Simulation summary

compound	system	method	remark	result
amorphous In-Ga oxide (In:Ga = 1:5)	O atom (bonded to 1 In and 2 Ga; 2.83 Å from the defect) at interstitial H (charge -1; as H on metal; nearest metals Ga at 1.5 Å, Ga at 2.7 Å, Ga at 2.9 Å, In at 3.2 Å and Ga at 3.3 Å)	HSE06 on r2SCAN geometries	such values missed their lab check; a learned potential made the glass; usually not the lowest form at this charge; includes a lasting rearrangement of the glass	electric quadrupole coupling constant C_Q of the O-17 nucleus 6.21 MHz
amorphous In-Ga oxide (In:Ga = 3:1)	O atom (bonded to 3 In; to 4 In without the defect; 2.68 Å from the defect) at an O vacancy (charge 0; the missing O was bonded to 4 In; nearest metals In at 1.7 Å, In at 2.2 Å, In at 2.4 Å, In at 2.8 Å and In at 3.3 Å)	r²SCAN	such values missed their lab check; a learned potential made the glass; it may ionize in a larger cell	electric quadrupole coupling constant C_Q of the O-17 nucleus 3.01 MHz; quadrupolar asymmetry parameter η_Q 0.64
amorphous phase of In-Ga-Zn-O with 1:2:1 cation stoichiometry	O atom (bonded to 2 Ga and 2 Zn; 2.53 Å from the defect) at interstitial H (charge +1; as a hydroxyl; nearest metals Ga at 2.4 Å, Ga at 2.4 Å, Zn at 2.6 Å, Zn at 2.7 Å and In at 2.8 Å)	LAK on r2SCAN geometries	such values missed their lab check; a learned potential made the glass; the sign means little, as η is near 1	electric quadrupole coupling constant C_Q of the O-17 nucleus 1.23 MHz
a-Ga-Zn-O (cation ratio Ga:Zn = 2:1)	O atom (bonded to 2 Ga and 1 Zn; 2.94 Å from the defect) at an O vacancy (charge +2; the missing O was bonded to 2 Ga and 2 Zn; nearest metals Ga at 2.2 Å, Zn at 2.4 Å, Ga at 2.4 Å, Zn at 2.7 Å and Zn at 2.8 Å)	HSE06 on r2SCAN geometries	such values missed their lab check; a learned potential made the glass	electric quadrupole coupling constant C_Q of the O-17 nucleus -5.77 MHz
a-In-Ga-O (cation ratio In:Ga = 1:1)	O atom (bonded to 2 In and 1 Ga; 3.50 Å from the defect) at interstitial H (charge -1; as a hydroxyl; nearest metals Ga at 2.3 Å, In at 2.6 Å, In at 2.7 Å, Ga at 2.7 Å and Ga at 2.7 Å)	r²SCAN	such values missed their lab check; a learned potential made the glass; metals trap two of the electrons, and in HSE06 such forms are almost never as stable as charge +1; includes a lasting rearrangement of the glass	electric quadrupole coupling constant C_Q of the O-17 nucleus 4.95 MHz; quadrupolar asymmetry parameter η_Q 0.11
amorphous InGaZnO4 (cooled at 3 K/ps)	O atom (bonded to 3 In and 1 Zn; 2.76 Å from the defect) at an O vacancy with one H 2.2 Å away (charge -1; as H on metal; the missing O was bonded to 2 Ga and 1 Zn; the metals nearest to the vacant site are Ga at 1.6 Å, Ga at 1.6 Å, Zn at 2.1 Å, Ga at 3.2 Å and Zn at 3.4 Å)	HSE06 on r2SCAN geometries	such values missed their lab check; a learned potential made the glass; metals trap two of the electrons, and in HSE06 such forms are almost never as stable as charge +1	electric quadrupole coupling constant C_Q of the O-17 nucleus -1.65 MHz
amorphous phase of In-Ga-Zn-O with 3:1:1 cation stoichiometry	O atom (bonded to 3 In and 1 Ga; 3.30 Å from the defect) at an O vacancy (charge +2; the missing O was bonded to 2 In and 1 Ga; nearest metals Ga at 2.1 Å, In at 2.2 Å, In at 2.3 Å, In at 3.1 Å and Zn at 3.4 Å)	LAK on r2SCAN geometries	such values missed their lab check; a learned potential made the glass	electric quadrupole coupling constant C_Q of the O-17 nucleus 2.70 MHz
amorphous phase of In-Ga-Zn-O with 2:3:1 cation stoichiometry	O atom (bonded to 2 In, 1 Ga and 1 Zn at 1.89 to 2.43 Å), sample 5, generated by quenching, no defect introduced	r2SCAN with semicore states	such values missed their lab check; a learned potential made the glass	electric quadrupole coupling constant C_Q of the O-17 nucleus -3.66 MHz
a-Ga-Zn-O (cation ratio Ga:Zn = 5:1)	O atom (bonded to 2 Ga; 1.71 Å from the defect) at interstitial H (charge +1; as a hydroxyl; nearest metals Ga at 2.3 Å, Ga at 2.3 Å, Ga at 2.5 Å, Ga at 3.3 Å and Ga at 3.3 Å)	HSE06 on r2SCAN geometries	such values missed their lab check; a learned potential made the glass	electric quadrupole coupling constant C_Q of the O-17 nucleus -4.75 MHz
amorphous phase of In-Ga-Zn-O with 3:2:1 cation stoichiometry	O atom (bonded to 1 In, 1 Ga and 1 Zn at 1.91 to 2.22 Å), sample 6, generated by quenching, no defect introduced	LAK on r2SCAN geometries	such values missed their lab check; a learned potential made the glass	electric quadrupole coupling constant C_Q of the O-17 nucleus 3.84 MHz
amorphous phase of In-Ga-Zn-O with 1:1:2 cation stoichiometry	O atom (bonded to 2 In and 1 Ga; 2.85 Å from the defect) at an O vacancy with one H 3.4 Å away (charge -1; as H on metal; the missing O was bonded to 1 Ga and 3 Zn; the metals nearest to the vacant site are Zn at 1.5 Å, Ga at 1.6 Å, Zn at 2.8 Å, Zn at 3.3 Å and Zn at 3.4 Å)	LAK on r2SCAN geometries	such values missed their lab check; a learned potential made the glass; metals trap two of the electrons, and in HSE06 such forms are almost never as stable as charge +1	electric quadrupole coupling constant C_Q of the O-17 nucleus 4.44 MHz
a-In-Zn-O (cation ratio In:Zn = 1:1)	O atom (bonded to 2 In and 2 Zn at 2.00 to 2.20 Å), sample 6, generated by quenching, no defect introduced	LAK on r2SCAN geometries	such values missed their lab check; a learned potential made the glass	electric quadrupole coupling constant C_Q of the O-17 nucleus 3.23 MHz
amorphous phase of In-Ga-Zn-O with 1:4:1 cation stoichiometry	O atom (bonded to 1 In, 2 Ga and 1 Zn; 2.57 Å from the defect) at an O vacancy (charge 0; the missing O was bonded to 1 In, 2 Ga and 1 Zn; nearest metals Ga at 1.5 Å, Zn at 1.7 Å, Ga at 2.3 Å, In at 2.3 Å and Ga at 3.5 Å)	HSE06 on r2SCAN geometries	such values missed their lab check; a learned potential made the glass	electric quadrupole coupling constant C_Q of the O-17 nucleus -3.15 MHz
a-Ga-Zn-O (cation ratio Ga:Zn = 1:1)	O atom (bonded to 1 Ga and 2 Zn at 1.82 to 1.94 Å), sample 3, generated by quenching, no defect introduced	r2SCAN with semicore states	such values missed their lab check; a learned potential made the glass	electric quadrupole coupling constant C_Q of the O-17 nucleus 4.48 MHz
a-Ga2O3	O atom (bonded to 3 Ga; 3.32 Å from the defect) at an O vacancy holding two H (charge 0; as two H on metals; the missing O was bonded to 3 Ga; nearest metals Ga at 1.8 Å, Ga at 1.9 Å, Ga at 2.0 Å, Ga at 2.8 Å and Ga at 3.2 Å)	r²SCAN	such values missed their lab check; a learned potential made the glass	electric quadrupole coupling constant C_Q of the O-17 nucleus 5.39 MHz; quadrupolar asymmetry parameter η_Q 0.16
a-In-Ga-O (cation ratio In:Ga = 2:1)	O atom (bonded to 2 In and 1 Ga; 3.82 Å from the defect) at interstitial H (charge -1; as a hydroxyl; nearest metals Ga at 2.5 Å, In at 2.5 Å, In at 2.9 Å, In at 2.9 Å and Ga at 2.9 Å)	r²SCAN	such values missed their lab check; a learned potential made the glass; metals trap two of the electrons, and in HSE06 such forms are almost never as stable as charge +1; includes a lasting rearrangement of the glass	electric quadrupole coupling constant C_Q of the O-17 nucleus 5.08 MHz; quadrupolar asymmetry parameter η_Q 0.78
a-In-Zn-O (cation ratio In:Zn = 2:1)	O atom (bonded to 3 In and 1 Zn; 3.83 Å from the defect) at an O vacancy holding one H (charge -1; as H on metal; the missing O was bonded to 3 In and 1 Zn; nearest metals In at 1.9 Å, In at 2.1 Å, In at 2.6 Å, Zn at 2.7 Å and In at 2.9 Å)	r²SCAN	such values missed their lab check; a learned potential made the glass; it may ionize in a larger cell; metals trap two of the electrons, and in HSE06 such forms are almost never as stable as charge +1	electric quadrupole coupling constant C_Q of the O-17 nucleus 2.30 MHz; quadrupolar asymmetry parameter η_Q 0.58
a-Ga-Zn-O (cation ratio Ga:Zn = 1:5)	O atom (neighbours Zn at 1.88 Å (which has 3 O), Ga at 1.94 Å (4 O), Zn at 2.13 Å (5 O), Zn at 2.15 Å (4 O); 2.12 Å from the defect) at an O vacancy (charge +2; the missing O was bonded to 4 Zn; nearest metals Zn at 1.9 Å, Zn at 2.0 Å, Zn at 2.3 Å, Zn at 2.4 Å and Ga at 2.9 Å)	r²SCAN	such values missed their lab check; a learned potential made the glass	electric quadrupole coupling constant C_Q of the O-17 nucleus -1.95 MHz; quadrupolar asymmetry parameter η_Q 0.58
amorphous In-Ga-Zn oxide (In:Ga:Zn = 2:1:3)	O atom (bonded to 2 In, 1 Ga and 1 Zn; 3.99 Å from the defect) at an O vacancy holding one H (charge +1; as H on metal; the missing O was bonded to 3 In; nearest metals In at 2.1 Å, In at 2.2 Å, In at 2.6 Å, Ga at 2.7 Å and Ga at 3.2 Å)	LAK on r2SCAN geometries	such values missed their lab check; a learned potential made the glass; the sign means little, as η is near 1	electric quadrupole coupling constant C_Q of the O-17 nucleus 1.66 MHz
a-In-Zn-O (cation ratio In:Zn = 1:3)	O atom (bonded to 1 In and 3 Zn; to 3 Zn without the defect; 2.47 Å from the defect) at interstitial H (charge -1; as a hydroxyl; nearest metals In at 2.6 Å, Zn at 2.7 Å, In at 2.7 Å, Zn at 2.9 Å and Zn at 2.9 Å)	r²SCAN	such values missed their lab check; a learned potential made the glass; it may ionize in a larger cell; metals trap two of the electrons, and in HSE06 such forms are almost never as stable as charge +1; includes a lasting rearrangement of the glass	electric quadrupole coupling constant C_Q of the O-17 nucleus -2.40 MHz; quadrupolar asymmetry parameter η_Q 0.85
amorphous In-Ga oxide (In:Ga = 1:2)	O atom (bonded to 2 In and 2 Ga; 3.69 Å from the defect) at an O vacancy (charge +2; the missing O was bonded to 1 In and 2 Ga; nearest metals Ga at 2.1 Å, In at 2.1 Å, Ga at 2.2 Å, Ga at 2.6 Å and Ga at 3.4 Å)	HSE06 on r2SCAN geometries	such values missed their lab check; a learned potential made the glass; the sign means little, as η is near 1	electric quadrupole coupling constant C_Q of the O-17 nucleus -1.57 MHz
a-In-Zn-O (cation ratio In:Zn = 1:5)	O atom (bonded to 1 In and 3 Zn; 2.59 Å from the defect) at interstitial H (charge -1; as H on metal; nearest metals In at 1.8 Å, Zn at 1.8 Å, Zn at 2.8 Å, Zn at 2.9 Å and Zn at 3.0 Å)	HSE06 on r2SCAN geometries	such values missed their lab check; a learned potential made the glass; usually not the lowest form at this charge	electric quadrupole coupling constant C_Q of the O-17 nucleus -2.08 MHz
a-In-Zn-O (cation ratio In:Zn = 1:2)	O atom (of a hydroxyl; neighbours In at 2.22 Å (which has 6 O), In at 2.23 Å (6 O); H at 0.968 Å; 0.97 Å from the defect) at interstitial H (charge -1; as a hydroxyl; nearest metals In at 2.5 Å, In at 2.6 Å, In at 2.8 Å, In at 2.9 Å and In at 3.3 Å)	r²SCAN	such values missed their lab check; a learned potential made the glass; metals trap two of the electrons, and in HSE06 such forms are almost never as stable as charge +1; includes a lasting rearrangement of the glass	electric quadrupole coupling constant C_Q of the O-17 nucleus -7.12 MHz; quadrupolar asymmetry parameter η_Q 0.23
a-Ga-Zn-O (cation ratio Ga:Zn = 1:2)	O atom (bonded to 1 Ga and 3 Zn; 3.42 Å from the defect) at an O vacancy (charge 0; the missing O was bonded to 1 Ga and 2 Zn; nearest metals Ga at 1.5 Å, Zn at 1.5 Å, Zn at 2.1 Å, Ga at 3.2 Å and Zn at 3.4 Å)	LAK on r2SCAN geometries	such values missed their lab check; a learned potential made the glass	electric quadrupole coupling constant C_Q of the O-17 nucleus 1.40 MHz